When tungsten disilicide (space group No. 139) (at stoichiometry) is calculated with r2SCAN + transition-state theory with r2SCAN vibrations (remark: this method missed its lab check on diffusion in compounds; a lower path may exist; uses lower magnetic states in which it wasn't relaxed; may not be converged with the cell's size), the E$_{a}$(D$_{f}$.u., ∥ c, 300 °C) for net transport of whole formula units, non-tracer is 8.88 eV, the log10 D$_{c}$ of whole formula units (D$_{c}$ in cm²/s, net transport along c, not tracer) at 100 °C is -117.4, the log10 D$_{c}$ of whole formula units (D$_{c}$ in cm²/s, net transport along c, not tracer) at 300 °C is -75.5, the log10 D$_{c}$ of whole formula units (D$_{c}$ in cm²/s, net transport along c, not tracer) at 400 °C is -63.9, the pre-exponential factor of the net-transport (non-tracer) diffusion coefficient of whole formula units along the c axis is 300 cm²/s and the activation volume of the effective mass-transport diffusion coefficient of complete formula units, non-tracer, ∥ c is 1.40 atomic volumes.
When the reaction MoHCp(CO)3* → MoCp(CO)3* + H* on Mo(110) precovered with 9.1 NH per nm² (slab cell with a surface area of 1.75 nm²) is calculated with optB88-vdW//rev-vdW-DF2 (remark: the same calculation in rev-vdW-DF2 missed its lab check on clean surfaces' barriers; an adsorbed state may be short-lived; it may split as it lands; the layer has a lower arrangement that the search missed; no saddle was found on the path), the energy barrier of the proposed pathway from the adsorbed reactant is 0.29 eV.
We ran DD-PBE0 on HSE06 geometries on a silicon-for-hafnium substitution paired with a zirconium-for-hafnium substitution in monoclinic hafnium oxide (charge +1, spin 1/2, about C1 symmetry, nucleus: Hf with 7 O at 2.05 to 2.23 Å, 2.18 Å from the atom with the most spin) (remark: the isotropic part lacks core polarization) and found that its isotropic hyperfine coupling constant of ¹⁷⁷Hf is -8.51 MHz and its dipolar ¹⁷⁷Hf hyperfine coupling constant T (A∥ = a$_{iso}$ + 2T) is 0.27 MHz.
We ran HISS on hydrogen interstitial (H_i) in amorphous In-W oxide with In:W = 14:1 (remark: a learned potential made the glass; the activation energy is too high, to judge by measurements on In-Ga-Zn oxides) and found that its standard deviation over samples of the long-range migration barrier from the deepest site, charge +1 is 0.20 eV.
We ran DFT (r2SCAN) on a vacancy on the nitrogen sublattice paired with an interstitial hydrogen atom in zinc blende boron nitride (charge 0, C3v symmetry, local vibrational mode: the only one, mainly a stretch of B-H) and found that its 1D anharmonic fundamental frequency along this mode is 3140 cm-1, its ν$_{anh}$(0→2) is 6182 cm-1, its anharmonic fundamental ν$_{01}$ after H → D isotopic substitution is 2320 cm-1, its hydrogen-to-deuterium ratio of anharmonic vibrational wavenumbers is 1.353 and its relative anharmonic correction to the harmonic frequency is -2.9 %.
We ran DFT (r2SCAN) on aluminum on a lattice site paired with an interstitial hydrogen atom in diamond-cubic germanium (at the measured lattice, charge 0, Cs symmetry, local vibrational mode: the highest of 5, an asymmetric Ge-H-Al stretch) (remark: the cell may be too small) and found that its KE(defect H)/KE(mode) is 0.99 and its angle between ⟨111⟩ and the displacement of the defect H atom is 2 degrees.
When Sn on Ge's site next to a vacancy of Si in zinc-blende SiGe (space group F-43m) (an ordered alloy, charge 0, spin 1, about C3v symmetry, nucleus: Ge with 3 Si at 2.40 to 2.45 Å, with the most spin, mean of 3 alike) is calculated with DD-PBE0 on HSE06 geometries (remark: the ground state is unsure; probably depends on the cell's size), the net spin within the atom's Voronoi cell is 0.219 electrons.
When Sn on Ga's site next to interstitial F in wurtzite GaN (space group P63mc) (in its lowest form at each charge) is calculated with DD-r2SCAN (remark: not checked against measurements), the relaxation volume in charge state 0 is 13.8 Å^3, the dE_f/dε for biaxial strain in the (001) plane, tension positive, q = 0 is -282 meV/%, the strain sensitivity of the defect formation energy under [100] uniaxial tensile stress, signed minimum over orientations (q = 0) is -100 meV/% and the strain sensitivity of the defect formation energy under [100] uniaxial tensile stress, signed maximum over orientations (q = 0) is -86 meV/%.
When the reaction In(acnac)* + 2 F* → In vacancy + InF2(acnac)(g) (acnac = 4-iminopent-2-en-2-olate) at a top In atom (originally bonded to 6 F) on (01$\bar{1}$2) facet of InF$_{3}$ (1.17 nm² slab cell) is calculated with RPBE//r2SCAN+rVV10 (remark: not checked against measurements), the energy required for desorption of the etch product is 2.42 eV.
When the recoil ejection of Ir from the surface of bare (111) face of Ir (one run with a 12.25 eV kick on the outermost Ir, bonded to the surface by 9 Ir-Ir bonds, 25° from the outward normal at a random open azimuth, 0.76 nm² surface cell at 0 K) is calculated with r2SCAN molecular dynamics, the peak restoring force on Ir is 3.43 eV/Å, the Ir height change z − z$_{0}$ at the peak restoring force is 2.03 angstrom, the off-normal flight angle at the point of Ir escape is 75 degrees, the kinetic energy of the outgoing iridium atom transverse to the surface normal as it comes free is 2.35 eV, the slab kinetic energy as the Ir atom clears the surface is 0.51 eV and the largest slab-atom displacement at the moment the ejected Ir comes clear is 0.16 angstrom.
We ran r2SCAN-D4/SMD//B3LYP-D4 on aqueous hydrolytic cleavage of Si-N in Si(NH$_{2}$)$_{2}$-NH within the Si(NH$_{2}$)$_{2}$NH(SiH$_{2}$NH)$_{3}$ ring, a model for silicon nitride (associative route in pure H₂O, 3 explicit waters in addition to the reactants) (remark: this method missed its lab check; in ωB97M-V/SMD it lies below a neighboring minimum, so is no barrier from that side) and found that its Gibbs energy ΔG of transition state 3 (hydrogen transfer step) with respect to infinitely separated reactants at 25 °C is 23.8 kJ mol⁻¹.
When a Zn atom (bonded to 4 O; 3.94 Å from the defect) at interstitial H (charge +1; as a hydroxyl; nearest metals Zn at 2.2 Å, Zn at 2.5 Å, In at 2.6 Å, In at 2.6 Å and In at 2.8 Å) in amorphous In-Zn oxide (In:Zn = 1:2) is calculated with DFT (r2SCAN) (remark: not checked against measurements; a learned potential made the glass; without the cell's charged background, about 0.2 eV higher per unit of positive charge; with the core hole its sign may differ), the initial-state Zn 1s binding energy relative to the average for zinc in the defect-free film is -0.03 eV and the ΔE$_{B}$(Zn 1s, initial state) with respect to the same site in the defect-free cell is 0.07 eV.